| crystal | system | theory | remark | defect formation energy, q = -1 [eV] |
|---|---|---|---|---|
| Cl_O in a-InGaZnO4 (cooling rate 270 K/ps) | in place of an O atom that was bonded to Ga at 1.82 and 1.84 Å and In at 2.31 Å, Fermi level at the bottom of the conduction band, with 1/2 Cl2 and 1/2 O2 as references | DD-PBE0 | a learned potential made the glass; not checked against measurements; one site in one model; may include the glass's own relaxation; includes a lasting rearrangement of the glass | 2.59 |
| one F atom replacing one O atom in amorphous In-Ga oxide (In:Ga atomic ratio 1:1) | Fermi level at the conduction band edge, reference states ½F2 and ½O2, oxygen site with original nearest neighbors Ga (1.84 Å) and In (2.02, 2.21 Å) | r²SCAN | a learned potential made the glass; not checked against measurements; one site in one model; in a larger cell the conduction band may take its electrons | 0.49 |